DFT results

Crystal; Symmetry; System; Method; Remark; Lowest zone-center optical phonon frequency (negative if imaginary) [1/cm]
SnSiC4As8; P-43m; -; PET-OMat-S (machine-learned potential); -; -221.4
CaTa7O9; P4/mmm; -; hybrid DFT (HSE06); -; -122.9
Cd2PbSiP4; I-42m; -; PET-OMat-S (machine-learned potential); -; 59.25
Mg3PbH2; Cmcm, orthorhombic; -; HISS; -; 51.24
Fe2Co7Pt3; Cm; -; EAM (force field); -; 54.88
MgCu4P2; R-3m, rhombohedral; -; SevenNet-0 (machine-learned potential); -; 65.94
HfNb2In; P4/mmm, tetragonal; -; PET-OMat-S (machine-learned potential); -; 113.7
cristobalite-type GeO2; P41212, tetragonal; -; DFT (r2SCAN); -; 71.57
B3P2As; Pmm2; at 8 GPa; DFT-PBEsol; -; 146.1
C7H6N4S; P-1, triclinic; under 1 GPa; PET-OMat-S+D3(BJ) (machine-learned potential); -; 52.63
Ta2Pb; I4/mmm, tetragonal; -; PET-OMat-S (machine-learned potential); -; 113.6
C4H6N4O4; R-3; at 4 GPa; rVV10; -; 56.88
ZrTaGa4; P6/mmm; -; PET-OMat-S (machine-learned potential); -; 58.07
MgNa2SnTe4; I-4, tetragonal; -; PET-OMat-S (machine-learned potential); doubtful: it relaxed to a cell whose proportions differ from the given one's by over 8%; 31.13
ZrSn2Se6; P-3m1; -; rev-vdW-DF2; -; 20.72
Na2HgGeS4; I-42m; -; PET-OMAD-S+D3(BJ) (machine-learned potential); -; 27.02
Cd5HgS4Se2; P3m1, trigonal; -; Stillinger-Weber (force field); -; 35.39
ordered Si0.5Ge0.3Sn0.2; Cm, monoclinic; -; SevenNet-0 (machine-learned potential); -; 48.13
ordered Cd0.8Zn0.2O; I4, tetragonal; -; MACE-MPA-0 (machine-learned potential); -; 102.8
Sc2Rh4Pd2B; I4/mmm, tetragonal; -; DFT-PBEsol; -; 99.18
Ta4Os; I4/m, tetragonal; -; PET-OMat-S (machine-learned potential); -; 118.6
HfTaF6; Fm-3m; -; WC; doubtful: a missing or small moment may come from starting with too little spin, or none; 92.91
TaPtCoZn; F-43m, cubic; -; DFT-PBEsol; not the ground state; 139.7
Sr2NbIrO6; Fm-3m; -; DFT (r2SCAN); -; -126.0